crystal, space group, system, functional, result
Fe2P-type Pd2Si, -, "point defect Al(Si) (site 2 of 2), with 16.7% aluminum", rev-vdW-DF2, electronic density of states near the Fermi level (within about 0.4 eV) 0.296 states/eV per atom
CoIrNi2Si8, "R-3m, rhombohedral", -, GFN1-xTB (tight binding), atomic volume 14.9 Å3/atom
ordered Sn0.5Ge0.5, "R-3m, rhombohedral", "point defect Ga(Sn), 1 of 14 replaced", DFT-LDA, electronic density of states near the Fermi level (within about 0.4 eV) 0.205 states/eV per atom
Si3GeSn2, Imm2, "(100) surface, 8.2 Å film, hydrogen-capped", HSE06 hybrid DFT, ionisation energy 4.88 eV